(101) α-cristobalite SiO2 surface, 12.3 Å film | DFT (PBEsol) | E_vac − E_CBM: 2.74 eV; vs lab value: SiO2 (amorphous): electron affinity = 0.9 eV (300 K, approximate)
triclinic SbBO3 (P-1, no. 2), two-dimensional crystal, 4 layers | rev-vdW-DF2 | E_vac − E_CBM: 2.94 eV
(11-20) trigonal CsPbTlBr6 surface (P312, no. 149), 3.8 Å film | r2SCAN meta-GGA | E_vac − E_CBM: 4.45 eV
(100) tetragonal Li2EuGeS4 surface (I-42m, no. 121), 6.5 Å film | DFT (PBEsol) | E_vac − E_CBM: 4.00 eV